First-principles data

At the HSE06 level, the (Zr_Al–V_N) defect complex in wurtzite AlN (charge 0, spin 1, about Cs symmetry, nucleus: N with 4 Al at 1.87 to 1.91 Å, 3.56 Å from the atom with the most spin, mean of 2 alike) shows a nitrogen-14 hyperfine interaction tensor eigenvalue closest to zero of 7.59 MHz, a principal component of A(¹⁴N) with the second-largest magnitude of 7.61 MHz, a largest-magnitude principal value of the ¹⁴N hyperfine tensor of 11.8 MHz and a core spin-polarisation contribution to the ¹⁴N Fermi contact term of -1.18 MHz. According to HSE06, Pt on Ga's site in wurtzite GaN in P63mc (charge +2, spin 1/2, about Cs symmetry, nucleus: N with 3 Ga at 1.97 to 2.02 Å and 1 Pt at 1.98 Å, 1.98 Å from the atom with the most spin, mean of 2 alike) has a nitrogen-14 hyperfine interaction tensor eigenvalue closest to zero of 4.79 MHz, a principal component of A(¹⁴N) with the second-largest magnitude of 7.17 MHz, a largest-magnitude principal value of the ¹⁴N hyperfine tensor of 38.5 MHz and a core spin-polarisation contribution to the ¹⁴N Fermi contact term of -10.1 MHz. At the HSE06 level, the (Si_B–V_B) defect complex in h-BN (at the measured lattice, charge -3, spin 1/2, about C1 symmetry, nucleus: N with 2 B at 1.41 to 1.45 Å and 1 Si at 1.71 Å, 1.71 Å from the atom with the most spin) shows a nitrogen-14 hyperfine interaction tensor eigenvalue closest to zero of 3.61 MHz, a principal component of A(¹⁴N) with the second-largest magnitude of 3.75 MHz, a largest-magnitude principal value of the ¹⁴N hyperfine tensor of 9.26 MHz and a core spin-polarisation contribution to the ¹⁴N Fermi contact term of -1.51 MHz. According to HSE06, the (C_Si–Ti_Si) defect complex in beta-N4Si3 (charge -3, spin 1/2, about C1 symmetry, nucleus: N with 2 Si at 1.67 Å and 1 Ti at 2.04 Å, 2.04 Å from the atom with the most spin) has a nitrogen-14 hyperfine interaction tensor eigenvalue closest to zero of -3.68 MHz, a principal component of A(¹⁴N) with the second-largest magnitude of -4.19 MHz, a largest-magnitude principal value of the ¹⁴N hyperfine tensor of -5.52 MHz and a core spin-polarisation contribution to the ¹⁴N Fermi contact term of 0.36 MHz.